## zinc-blende InP (F-43m), interstitial O, neutral
r2SCAN meta-GGA results
remark: rough, as an atom is too loosely held to be harmonic
bond-stretching force constant k between O and its nearest P neighbor: 30.3 eV/Å²
bond-stretching force constant k between O and its nearest In neighbor: 10.2 eV/Å²
radial O–In force constant k$_r$ (2nd closest neighbouring In atom): 0.4 eV/Å²
radial O–P force constant k$_r$ (2nd closest neighbouring P atom): 1.2 eV/Å²
O–P bond-stretching force constant k (3rd closest P atom): 1.1 eV/Å²